Computed values

We ran r2SCAN+rVV10 on the barium ruthenium zinc phosphide Ba$_2$Ru$_3$ZnP$_4$ (space group P4/nmm) and found that its volume is 20 Å³ per atom.